First-principles data

crystal	case	method	remark	BE(Co 2p3/2) relative to the Fermi edge with single-line experimental calibration [eV]
clean (0001) surface of cobalt	surface Co atom (bonded to 9 Co, and to C of the adsorbate; level with the adsorbate-free surface's top heavy atom; one of 3 alike) beside the adsorbed product of the step AlMe3 → AlMe2* + Me*, adsorbate coverage of 1.19 per nm²	RPBE ΔSCF on r2SCAN+rVV10 geometries	its lab check passed, but had no case like this; its calibration, in a metal, may not carry over; the product may have lower forms; about the mean of a spin-split line	778.14